DFT results

[r2SCAN+rVV10] FeNb2Te3S3 (space group Cm) (remark: doubtful: it includes the strain energy of another functional's geometry): energy of mixing from FeNb2S6 and FeNb2Te6 in the C2/m structure = 0.797 meV/atom